Y2ZrC3 (yttrium zirconium carbide) in I4/mmm by PBEsol -> density of states N(E) averaged over approximately E_F ± 0.2 eV 0.614 states/eV per atom, G_VRH 90.18 GPa, E_VRH 226.9 GPa, elastic tensor component C11 277.4 GPa, elastic tensor component C12 107.1 GPa, elastic tensor component C13 84.16 GPa